Simulation summary

formula & symmetry & system & theory & remark & result \\
\hline
rhombohedral LaCuO3 & - & W-on-La substitution (WLa), 1 out of 8 & GGA-PBEsol & - & mean density of states in a window of roughly ±0.4 eV centred on E_F 0.294 states/eV per atom \\
KTi3O6 & P21/m & - & LDA & - & mean density of states in a window of roughly ±0.4 eV centred on E_F 0.591 states/eV per atom; degree of spin polarisation around E_F 10.09 %; largest single-site spin moment (m_max) 0.220 μ_B \\
ZrNi2Al5 & I4/mmm & Ti-on-Zr substitution (TiZr), 1 out of 5 & GGA-PBEsol & - & mean density of states in a window of roughly ±0.4 eV centred on E_F 0.319 states/eV per atom \\
MgRh4Zn3 & R-3m & - & SOGGA11 & - & mean density of states in a window of roughly ±0.4 eV centred on E_F 0.860 states/eV per atom \\
ordered Mg0.625Zn0.375 & P63/mcm & Sn-on-Zn substitution (SnZn), 1 out of 12 & GGA-PBEsol & - & mean density of states in a window of roughly ±0.4 eV centred on E_F 0.370 states/eV per atom \\
Ba2CaAu & P4/mmm & Cu substituting for Au, 1 in 8 & r2SCAN+SOC & - & mean density of states in a window of roughly ±0.4 eV centred on E_F 0.977 states/eV per atom \\
TiCu4 & Pnma & - & r2SCAN+rVV10 & - & mean density of states in a window of roughly ±0.4 eV centred on E_F 0.389 states/eV per atom \\
TaZnAl2 & P4/mmm & - & OFR2 & - & mean density of states in a window of roughly ±0.4 eV centred on E_F 0.417 states/eV per atom \\
Cr4Ga & I4/m & - & LDA & doubtful: the average over energy may be far from the value at the Fermi level itself, and can even change the other way & mean density of states in a window of roughly ±0.4 eV centred on E_F 0.673 states/eV per atom \\
Pd3Ag7 & P-1 & - & GGA-PBEsol & - & mean density of states in a window of roughly ±0.4 eV centred on E_F 0.315 states/eV per atom \\
Li2Ta3N5 & C2/m & - & SG4 & - & mean density of states in a window of roughly ±0.4 eV centred on E_F 0.174 states/eV per atom \\
Ca2YAu3 & C2/m & - & HISS & - & mean density of states in a window of roughly ±0.4 eV centred on E_F 0.512 states/eV per atom \\